Crystal & Space group & Functional & Calculated least direct gap [eV] & experiment \\
\hline
tetragonal Ru$_2$Ge$_3$ & - & BLYP & 0.42 & band gap = 0.34 eV (high-temperature, thermal gap) \\
CaCl2-type CaBr$_2$ & Pnnm, no. 58 & DFT (PBEsol) & 4.52 & - \\